Relaxed structures from a DFT study of Zr on Si's site near the interface of Hf0.5Zr0.5O2/SiO2 on Si(001)

They can include metastable forms and reference structures, such as a clean host or a free molecule. Learned potentials proposed many of the starting structures, and made any amorphous part.

A periodic cell (H4Hf17O130Si121Zr17), relaxed in HSE06:
289
Lattice="10.8885 0 0 0 10.8885 0 1.0861 -0.355 38.0228" pbc="T T T"
O 2.888 2.728 0.209
Si 4.047 3.872 0.337
O 8.342 8.146 0.252
Si 9.504 9.278 0.276
Si 2.027 7.08 0.369
Si 1.626 1.732 0.464
Si 4.137 9.414 0.461
Si 7.248 6.992 0.583
Si 7.518 1.894 0.741
Si 9.215 3.618 0.717
Si 0.276 8.171 1.574
Si 8.519 0.041 1.735
Si 2.865 0.073 1.669
Si 3.035 5.492 1.737
Si 5.675 2.858 1.782
Si 5.659 8.219 1.789
Si 0.144 2.776 1.907
Si 8.351 5.428 1.9
Si 4.289 1.406 3.045
Si 1.557 9.555 3.039
Si 1.59 4.186 3.111
Si 9.832 6.838 3.06
Si 7.069 9.601 3.079
Si 9.81 1.309 3.231
Si 4.355 6.826 3.158
Si 6.948 4.166 3.254
Si 5.662 0.05 4.423
Si 2.947 2.769 4.428
Si 2.935 8.212 4.421
Si 8.432 8.202 4.413
Si 0.281 -0.031 4.534
Si 8.375 2.728 4.479
Si 0.249 5.513 4.486
Si 5.653 5.52 4.6
Si 1.624 1.399 5.828
Si 7.008 1.387 5.82
Si 4.272 4.108 5.849
Si 9.758 4.115 5.81
Si 1.599 6.869 5.823
Si 9.76 9.525 5.839
Si 4.311 9.566 5.795
Si 7.081 6.879 5.851
Si 2.974 0.041 7.188
Si 8.386 0.023 7.151
Si 0.232 2.752 7.169
Si 5.66 2.752 7.172
Si 2.932 5.496 7.177
Si 8.412 5.473 7.192
Si 0.229 8.18 7.197
Si 5.683 8.224 7.179
Si 9.737 1.385 8.51
Si 1.581 4.137 8.524
Si 7.021 4.105 8.527
Si 4.318 6.833 8.526
Si 1.593 9.551 8.527
Si 7.05 9.576 8.539
Si 4.336 1.401 8.552
Si 9.765 6.828 8.566
Si 5.713 0.049 9.898
Si 11.077 -0.002 9.854
Si 8.365 2.728 9.88
Si 2.974 2.805 9.861
Si 5.669 5.465 9.887
Si 11.116 5.462 9.912
Si 2.971 8.201 9.884
Si 8.387 8.197 9.902
Si 1.582 1.398 11.093
Si 9.703 4.103 11.22
Si 1.603 6.84 11.24
Si 7.008 6.836 11.243
Si 4.374 9.554 11.222
Si 7.045 1.38 11.314
Si 4.336 4.123 11.295
Si 9.725 9.555 11.289
Si 2.986 0.103 12.42
Si 11.078 2.669 12.449
Si 2.983 5.532 12.622
Si 8.356 5.48 12.591
Si 11.125 8.189 12.597
Si 8.345 -0.024 12.715
Si 5.692 2.746 12.679
Si 5.699 8.198 12.65
Si 1.547 4.055 13.721
Si 1.688 9.621 13.758
Si 4.296 1.324 13.949
Si 9.802 1.337 13.941
Si 9.747 6.83 13.948
Si 7.03 4.141 14.039
Si 4.273 6.933 14.062
Si 7.018 9.494 14.171
Si 2.636 2.527 15.074
Si 10.951 5.192 15.079
Si 0.575 0.194 15.173
Si 8.741 2.983 15.192
Si 3.297 8.784 15.228
Si 5.867 5.779 15.327
Si 5.11 10.409 15.251
Si 8.252 7.858 15.474
O 1.578 1.404 15.61
O 9.857 4.095 15.676
O 7.07 6.782 15.78
H 0.85 5.813 16.165
O 3.057 3.337 16.417
O 8.178 2.209 16.516
O 11.223 10.257 16.572
H 5.385 -0.052 16.652
O 5.129 5.41 16.732
O 2.506 8.655 16.691
O 8.925 8.112 16.958
Si 1.303 9.366 17.54
O 6.473 3.55 17.913
Si 7.862 2.728 18.014
Si 2.588 3.389 17.961
O 10.049 5.93 17.986
O 1.069 3.989 18.082
Si 5.312 4.649 18.134
Si 9.802 7.517 18.197
O 11.238 8.257 18.227
O 9.221 3.495 18.498
O 2.666 1.908 18.576
O 3.825 4.214 18.638
Si 10.503 4.51 18.64
O 1.991 10.262 18.696
O 7.471 1.508 18.969
O 5.932 5.572 19.311
Si 2.075 0.761 19.529
O 9.02 7.739 19.627
O 0.568 1.249 19.901
O 6.662 10.08 19.964
Si 7.536 0.544 20.249
O 10.716 4.752 20.214
O 9.128 0.242 20.437
Si 6.367 5.197 20.826
O 2.943 0.594 20.872
Si 10.386 1.014 21.06
O 7.815 4.557 21.103
Si 9.201 7.986 21.223
Hf 6 8.801 21.29
O 5.282 4.158 21.467
O 6.354 6.669 21.522
O 7.083 1.205 21.639
O 10.377 8.942 21.584
O 3.26 5.747 21.699
Zr 9.717 4.457 21.823
O 10.028 2.399 21.892
O 4.16 8.225 21.926
O 7.855 8.57 22.027
O 9.329 6.589 22.09
O 2.848 3.146 22.198
Si 3.892 4.358 22.232
O 1.563 7.686 22.156
O 11.026 0.269 22.351
Si 3.023 7.174 22.396
O 5.427 10.255 22.572
Hf 3.138 1.037 22.789
Zr 0.695 9.216 23.126
O 11.277 4.772 23.167
Zr 7.578 6.627 23.35
O 2.584 9.956 23.277
Hf 6.583 0.853 23.528
O 4.893 1.935 23.564
O 1.584 1.81 23.746
O 3.844 4.579 23.89
O 8.848 4.861 23.947
O 6.462 5.01 23.868
Hf 10.432 1.535 23.959
O 8.41 1.973 24.016
O 3.339 7.182 24.064
O 5.876 7.593 24.094
Zr 4.445 9.182 24.119
Hf 1.839 3.815 24.204
O 11.459 7.808 24.673
Zr 10.416 6.006 24.755
O 8.708 7.426 24.827
O 10.618 10.62 24.768
O 6.244 10.156 24.886
O 3.716 0.328 25.049
Hf 5.037 5.916 25.035
Zr 7.505 3.606 25.056
O 10.994 3.05 25.293
O 6.565 1.685 25.527
O 1.377 5.465 25.47
Zr 4.534 2.199 25.722
O 2.697 2.999 25.937
O 5.576 4.012 25.981
Hf 2.138 7.304 26.021
O 3.686 8.761 26.012
O 6.687 6.256 26.388
O 3.744 6.041 26.552
O 9.777 5.961 26.63
O 8.611 9.713 26.584
Hf 8.298 7.548 26.832
Hf 10.519 10.418 26.819
Zr 6.816 10.621 26.766
O 1.452 0.763 26.901
O 1.262 9.097 26.873
Zr 3.027 10.467 26.895
O 7.968 3.723 26.954
O 9.927 1.44 27.105
Hf 0.921 2.7 27.195
O 4.697 0.885 27.341
O 6.445 8.82 27.585
Zr 6.489 4.893 27.956
O 1.846 6.827 28.065
O 9.976 7.872 28.067
O 7.244 1.113 28.195
O 10.373 3.891 28.248
Hf 8.848 2.474 28.431
O 2.222 3.764 28.388
O 4.878 3.69 28.535
Zr 3.36 5.455 28.528
O 8.052 6.099 28.587
Hf 9.976 5.844 28.784
O 2.861 9.635 28.816
O 5.184 6.414 28.889
O 10.673 10.264 28.892
Zr 0.875 8.51 28.974
Zr 5.575 1.835 29.261
O 0.914 1.873 29.43
Hf 5.684 8.37 29.421
O 7.261 3.385 29.466
O 5.36 10.505 29.727
O 3.679 1.5 29.87
O 11.026 7.009 30.222
O 9.225 1.74 30.282
Hf 2.347 2.967 30.274
O 7.363 8.13 30.27
O 2.831 5.159 30.431
Hf 3.489 10.361 30.547
Zr 10.927 0.497 30.641
O 9.493 4.609 30.81
O 4.34 8.505 30.942
O 1.236 9.389 30.886
O 5.788 2.467 31.33
Zr 7.892 3.081 31.483
O 2.057 0.948 31.658
O 0.989 3.724 31.718
Si 7.972 8.36 31.731
O 9.469 9.005 31.672
O 3.51 3.496 32.112
Si 10.491 4.514 32.051
Hf 11.257 7.976 32.109
O 7.059 4.637 32.319
O 2.395 7.25 32.387
O 10.359 0.501 32.487
Zr 2.335 5.212 32.465
O 8.129 6.962 32.512
Si 4.819 2.704 32.63
O 11.137 5.884 32.648
O 7.127 9.449 32.554
O 7.762 1.56 32.699
O 3.263 9.943 32.767
O 5.52 6.719 32.967
Hf 4.085 8.085 33.026
Zr 8.592 -0.114 33.123
Si 2.787 0.572 33.083
O 4.256 1.255 33.087
Si 6.961 6.002 33.135
O 9.771 3.621 33.219
O 10.969 8.75 33.948
O 5.358 3.432 33.98
O 1.958 0.787 34.42
O 2.691 5.31 34.392
O 7.371 5.781 34.682
Si 10.008 3.383 34.861
O 3.521 7.725 34.895
O 8.143 -0.081 35.026
O 11.534 2.858 35.212
O 8.824 2.409 35.317
O 9.338 7.402 35.448
Si 10.791 8.128 35.428
O 3.463 2.592 35.496
Si 5.083 2.875 35.495
O 9.73 4.827 35.518
Si 2.579 6.53 35.462
O 6.167 1.655 35.623
Si 1.976 1.933 35.577
O 1.043 7.011 35.607
Si 8.602 5.992 35.697
Si 7.749 1.267 35.79
O 10.899 9.176 36.694
O 5.427 3.852 36.762
O 1.904 1.233 37.04
O 2.899 5.979 36.956
O 7.944 5.951 37.175
O 8.021 1.017 37.341
H 5.872 9.637 37.28
H 10.747 3.645 37.387
O 4.136 7.934 38.004

A periodic cell (H4Hf17O130Si121Zr17, charge -1, net moment 1 μB), relaxed in HSE06:
289
Lattice="10.8885 0 0 0 10.8885 0 1.0861 -0.355 38.0228" pbc="T T T"
O 2.855 2.754 0.162
O 8.27 8.121 0.216
Si 4.002 3.906 0.342
Si 9.417 9.27 0.28
Si 1.99 7.093 0.416
Si 1.606 1.746 0.456
Si 4.095 9.419 0.488
Si 7.164 6.984 0.561
Si 9.173 3.614 0.732
Si 7.492 1.89 0.79
Si 0.215 8.184 1.573
Si 2.824 0.087 1.677
Si 8.477 0.029 1.77
Si 5.627 2.869 1.775
Si 2.998 5.503 1.772
Si 5.614 8.217 1.808
Si 0.116 2.774 1.903
Si 8.29 5.433 1.879
Si 1.507 9.566 3.039
Si 4.247 1.42 3.052
Si 1.549 4.184 3.125
Si 9.773 6.841 3.053
Si 7.023 9.595 3.105
Si 9.787 1.306 3.242
Si 4.32 6.832 3.189
Si 6.903 4.172 3.253
Si 5.619 0.06 4.426
Si 2.909 2.775 4.437
Si 2.888 8.224 4.419
Si 8.394 8.2 4.423
Si 0.253 -0.027 4.546
Si 8.339 2.732 4.462
Si 0.198 5.521 4.479
Si 5.621 5.523 4.612
Si 1.594 1.403 5.839
Si 6.976 1.395 5.815
Si 9.715 4.117 5.804
Si 1.555 6.876 5.816
Si 9.727 9.527 5.843
Si 4.266 9.574 5.796
Si 4.236 4.112 5.856
Si 7.048 6.881 5.863
Si 8.351 0.031 7.136
Si 2.943 0.047 7.189
Si 5.63 2.756 7.163
Si 11.084 2.761 7.156
Si 2.893 5.506 7.162
Si 8.381 5.474 7.188
Si 5.644 8.233 7.168
Si 11.084 8.183 7.191
Si 4.308 1.407 8.547
Si 9.702 1.393 8.497
Si 1.546 4.146 8.511
Si 6.989 4.108 8.52
Si 4.28 6.842 8.513
Si 1.562 9.554 8.521
Si 7.016 9.583 8.525
Si 9.733 6.832 8.559
Si 11.044 0.007 9.831
Si 2.943 2.815 9.837
Si 5.685 0.054 9.883
Si 8.336 2.736 9.862
Si 5.635 5.474 9.864
Si 11.087 5.469 9.897
Si 2.942 8.209 9.868
Si 8.355 8.206 9.879
Si 1.553 1.406 11.069
Si 9.675 4.109 11.202
Si 1.577 6.848 11.224
Si 6.979 6.843 11.219
Si 4.349 9.558 11.206
Si 7.02 1.387 11.296
Si 4.306 4.131 11.272
Si 9.694 9.565 11.266
Si 2.959 0.113 12.387
Si 11.053 2.676 12.423
Si 5.665 2.757 12.649
Si 2.958 5.54 12.6
Si 8.329 5.49 12.56
Si 5.675 8.202 12.627
Si 11.097 8.202 12.571
Si 8.323 -0.016 12.692
Si 1.522 4.062 13.698
Si 1.663 9.633 13.733
Si 4.269 1.335 13.916
Si 9.78 1.347 13.921
Si 9.719 6.84 13.92
Si 7.008 4.149 14.011
Si 4.252 6.939 14.043
Si 6.998 9.5 14.146
Si 2.616 2.536 15.047
Si 10.922 5.201 15.047
Si 0.558 0.21 15.149
Si 8.719 2.996 15.168
Si 3.278 8.796 15.194
Si 5.086 10.42 15.213
Si 5.855 5.787 15.301
Si 8.233 7.867 15.452
O 1.559 1.418 15.603
O 9.831 4.109 15.669
O 7.052 6.792 15.772
H 0.816 5.824 16.138
O 3.053 3.34 16.397
O 8.159 2.23 16.507
H 5.355 -0.042 16.618
O 11.208 10.277 16.559
O 5.138 5.402 16.719
O 2.495 8.671 16.672
O 8.907 8.116 16.948
Si 1.294 9.384 17.512
Si 2.587 3.401 17.936
Si 7.864 2.735 18.006
O 6.467 3.546 17.953
O 10.043 5.946 17.996
O 1.069 4.003 18.069
Si 5.311 4.658 18.125
Si 9.795 7.536 18.179
O 11.23 8.277 18.213
O 9.223 3.504 18.494
O 2.661 1.926 18.571
O 3.82 4.226 18.627
Si 10.503 4.519 18.622
O 1.98 10.274 18.683
O 7.501 1.508 18.972
O 5.927 5.589 19.305
Si 2.069 0.772 19.508
O 9.031 7.768 19.627
O 11.452 1.259 19.896
O 6.664 10.096 19.985
O 10.726 4.75 20.203
Si 7.54 0.561 20.261
O 9.127 0.247 20.477
Si 6.38 5.21 20.811
O 2.939 0.607 20.858
Si 10.397 1.025 21.065
O 7.828 4.572 21.096
Si 9.215 8.002 21.221
Hf 6.012 8.806 21.301
O 5.293 4.173 21.458
O 6.37 6.68 21.516
O 7.074 1.226 21.649
O 10.386 8.955 21.608
O 3.269 5.77 21.695
Zr 9.734 4.473 21.811
O 10.043 2.411 21.901
O 4.167 8.244 21.919
O 7.869 8.577 22.034
O 9.346 6.599 22.082
O 2.866 3.159 22.186
Si 3.903 4.378 22.217
O 1.573 7.702 22.173
O 11.056 0.286 22.352
Si 3.037 7.195 22.4
O 5.445 10.257 22.597
Hf 3.149 1.051 22.766
Zr 0.713 9.236 23.139
O 11.297 4.782 23.165
Zr 7.597 6.637 23.345
O 2.61 9.979 23.288
Hf 6.596 0.855 23.542
O 4.896 1.922 23.586
O 1.61 1.823 23.743
O 6.48 5.019 23.847
O 3.856 4.6 23.873
Hf 10.455 1.554 23.958
O 8.427 1.974 24.019
O 8.868 4.875 23.952
O 3.358 7.208 24.07
O 5.891 7.608 24.084
Zr 4.458 9.202 24.148
Hf 1.863 3.828 24.203
Zr 10.442 6.026 24.748
O 11.487 7.833 24.692
O 8.738 7.442 24.815
O 10.649 10.639 24.769
O 6.26 10.157 24.917
Zr 7.525 3.613 25.043
Hf 5.052 5.923 25.016
O 3.732 0.316 25.11
O 11.021 3.058 25.293
O 6.585 1.684 25.54
O 1.402 5.479 25.468
Zr 4.553 2.183 25.752
O 2.724 3.008 25.931
O 5.602 4.018 25.955
Hf 2.164 7.312 26.04
O 3.722 8.759 26.059
O 6.718 6.262 26.35
O 3.769 6.034 26.541
O 9.822 5.987 26.628
O 8.646 9.737 26.568
Hf 8.323 7.56 26.822
Hf 10.556 10.429 26.818
Zr 6.848 10.622 26.791
O 1.489 0.768 26.905
O 8.004 3.721 26.938
O 1.291 9.107 26.91
Zr 3.047 10.457 26.952
O 9.967 1.453 27.114
Hf 0.951 2.705 27.199
O 4.735 0.872 27.375
O 6.543 8.792 27.609
Zr 6.512 4.897 27.906
O 1.902 6.854 28.082
O 9.976 7.892 28.089
O 7.29 1.128 28.209
O 10.403 3.901 28.252
Hf 8.891 2.479 28.45
O 2.261 3.76 28.376
O 4.927 3.64 28.476
Zr 3.361 5.457 28.534
O 8.057 6.117 28.553
Hf 9.985 5.846 28.79
O 5.206 6.384 28.863
O 2.805 9.683 28.927
O 10.648 10.297 28.896
Zr 0.844 8.494 29.033
Zr 5.622 1.871 29.252
O 0.958 1.878 29.412
O 7.307 3.456 29.441
Hf 5.739 8.299 29.422
O 5.423 10.453 29.694
O 3.756 1.494 29.916
O 11.08 6.92 30.181
O 9.253 1.815 30.328
Hf 2.397 2.965 30.282
O 2.933 5.082 30.435
O 7.316 7.945 30.398
Zr 10.964 0.489 30.611
Hf 3.628 10.355 30.578
O 9.571 4.64 30.84
O 0.95 9.333 30.939
O 4.419 8.462 30.962
O 5.82 2.558 31.3
Zr 7.903 3.32 31.45
O 2.072 0.86 31.645
O 1.079 3.679 31.726
Si 7.673 8.302 31.925
Si 10.604 4.476 32.065
O 7.398 9.863 32.143
O 3.51 3.372 32.161
O 7.074 4.979 32.172
Hf 11.174 7.849 32.205
O 9.175 7.875 32.209
O 2.402 7.22 32.347
O 10.265 0.23 32.421
Si 4.858 2.629 32.622
Zr 2.535 5.184 32.564
O 11.244 5.808 32.7
O 7.703 1.918 32.774
O 3.27 9.86 32.776
O 6.517 7.569 32.88
O 4.327 1.14 33.01
O 4.718 5.954 33.039
Hf 4.07 7.966 33.039
Si 2.814 0.502 33.071
Zr 8.48 0.229 33.172
O 9.815 3.585 33.194
Si 6.357 5.932 33.227
O 5.409 3.372 33.969
O 11.081 8.682 34.014
O 1.976 0.807 34.382
O 2.465 5.236 34.513
O 7.125 5.794 34.651
Si 9.962 3.322 34.843
O 3.424 7.648 34.893
O 7.883 -0.162 35.015
O 8.887 2.171 35.201
O 11.504 2.853 35.208
O 9.26 7.317 35.34
O 3.456 2.605 35.44
Si 5.068 2.897 35.518
O 9.456 4.711 35.481
Si 2.466 6.488 35.543
Si 10.711 8.079 35.46
Si 1.966 1.944 35.557
Si 8.418 5.968 35.637
O 6.146 1.69 35.719
Si 7.697 1.195 35.844
O 11.832 6.972 35.79
O 10.746 9.178 36.681
O 5.377 3.913 36.753
O 1.905 1.238 37.009
O 2.883 5.958 37.013
O 7.809 5.992 37.132
H 5.835 9.632 37.301
O 8.068 0.979 37.36
H 10.668 3.61 37.377
O 4.089 7.946 38.014
